DFT results

diamond cubic Si, scandium at a substitutional site, net spin moment: 1 μB for charge 0, 0 μB for charge -1; HISS (remark: this method missed its lab check); (0/-1) CTL above the VBM 0.48 eV; (0/-1) CTL below the CBM 0.94 eV
the aqueous cleavage of the Si-F bond of Si(OSiH3)3-F (a cluster model of fluorinated SiO2) by HO2⁻ (keeping its O-O bond), 3 further explicit waters, etchant at 1 mol/L, associative path; PBE0-D3(BJ)/SMD//B3LYP-D4 (remark: this method missed its lab check; the change with temperature is unreliable); log10 of the pseudo-first-order Eyring rate constant per bond in s⁻¹ at 80 °C and 1 mol/L etchant 6.1
α-cristobalite SiO2(101) with 4.9 single silanols per nm², Hf atom (in C6H16HfN2; bonded to 2 N, and to 2 O of the surface) of the adsorbed product of the step O-H* + O-Hf(NEtMe)3* → (O)2Hf(NEtMe)2* + HNEtMe (earlier: Hf(NEtMe)4 binds at O-H and loses NEtMe as HNEtMe), coverage 0.61 per nm²; r²SCAN ΔSCF on r²SCAN+rVV10 geometries (remark: its lab check passed, but had no case like this; its calibration, in a metal, may not carry over; the product may have lower forms; less sure for a transition metal in a compound); hafnium 4f7/2 ionisation energy referred to the adsorbate-free surface's vacuum level after calibration against a single measured line 21.77 eV
hydroxylated m-HfO2(-111) with terminal and bridging OH coverages of 2.3 and 2.3 nm⁻², O atom (bonded to C) of intact adsorbed CO, areal coverage of 0.76 per square nanometer; r²SCAN ΔSCF on r²SCAN+rVV10 geometries (remark: not checked against measurements; less sure, as electrons probably drifted into a level that the hole pulls down); O 1s CLS vs. C-bonded O in gas-phase CO -2.19 eV; O 1s BE shift due to final-state effects, referenced to O bound to C in CO vapor -2.73 eV
aqueous species Co(OH)(H2O)5⁺, octahedrally coordinated, quartet spin state; B3LYP-D4/C-PCM with no outer waters; bond distance between cobalt and the hydroxyl oxygen 1.942 Å; min. Co–water bond length 2.152 Å; d_max(Co–OH2) 2.199 Å
clean Ru(0001), C atom (in C10H9Ru; bonded to 2 C and Ru, and to 3 Ru of the surface) of the adsorbed product of the step RuCp2 → C10H9Ru* + H* (RuCp2 dissociates at a C-H bond of a ring), areal coverage of 0.99 per square nanometer; RPBE ΔSCF on r²SCAN+rVV10 geometries (remark: its lab check passed, but had no case like this; the product may have lower forms); C 1s binding energy (referenced to the Fermi level, calibrated to one measured line) 284.67 eV
decomposition of chemisorbed or physisorbed CH3CH(CH3)NCHCH3 to surface-bound CH3CH(CH3)NCCH3 and H on Ni/Si-terminated NiSi(111); rev-vdW-DF2; breaking C-H bond distance at the TS 1.49 Å; transition-state imaginary-mode wavenumber with immobile slab atoms, sign dropped 699 cm-1; net charge on the adsorbate at the saddle point (Bader partitioning) -1.38 e; E_ZPE(TS) − E_ZPE(IS) -0.16 eV
intermediate in the aqueous oxidation of the Si-H bond of SiHF2-H by H2O2, 3 further explicit waters, etchant at 1 mol/L, multistep oxidation; at this point: adduct; ωB97M-V/SMD//B3LYP-D4; Wiberg bond index of the Si–H bond to the leaving group 0.83; partial charge on the central Si from IAO population analysis 1.45 e; leaving-hydrogen IAO charge -0.23 e; Si-O Wiberg bond order (new bond) 0.47